DFT results

Cs2O (R-3m), -3% biaxial strain in the (0001) plane by DFT-PBE (remark: without LO-TO splitting) → highest-frequency Γ mode without LO–TO splitting 294 cm^-1
L12 Cu3Pd by EAM (force field) (remark: without LO-TO splitting) → highest-frequency Γ mode without LO–TO splitting 252 cm^-1